With r2SCAN, we obtain for the (100) face of PdTa [P4/nmm] (terminated by PdTa over PdTa) a work function φ of 4.02 eV.
With HSE06, we obtain for the point defect F_Te in ordered Mg0.75Cd0.25Te [P-43m] an E(+1/-1) - E_VBM of 1.97 eV and an E_CBM - E(+1/-1) of 0.79 eV.
Calculations on the point defect Ga_i in Ga7BN8 [Cm] (Δμ at the growth limit of lowest defect ΔHf) with r²SCAN with HSE06 band edges (remark: further charges may be stable) yield a formation energy (EF = Eg/2) of 2.79 eV.
With r2SCAN, we obtain for the (10-11) face of langasite-type STGS (terminated by O over SrO and, on the other side, terminated by O over Ga) a mean surface energy γ of 1.57 J/m^2 and an azimuthally averaged mean surface stress (tensile > 0) of 0.0 N/m.